First-principles data

1. B-tantala (space group C2/c), lanthanum on the tantalum site: r2SCAN with HSE06 band edges (remark: a further charge may be stable) highest thermodynamically stable charge state 2 e